First-principles data

HSE gives Mg1 O6 Ta2 (P4<sub>2</sub>/mnm) (temperature: 300) a HSE06 κ<sub>ph</sub>(300 K) along the crystallographic c axis from the Peierls–Boltzmann equation of 6.10 W/m-K. HSE gives hexagonal CdTe (temperature: 300) a HSE06 κ<sub>ph</sub>(300 K) along the crystallographic c axis from the Peierls–Boltzmann equation of 6.20 W/m-K. As measured, CdTe (zincblende, F-43m) has a thermal conductivity of 0.0628 W/(cm K) (approximate). HSE gives Cd1 S3 Zn2 (Cc) (temperature: 300) a HSE06 κ<sub>ph</sub>(300 K) along the crystallographic c axis from the Peierls–Boltzmann equation of 12.25 W/m-K. HSE gives Ge2 O5 Sr1 (Cmce) (temperature: 300) a HSE06 κ<sub>ph</sub>(300 K) along the crystallographic c axis from the Peierls–Boltzmann equation of 1.26 W/m-K.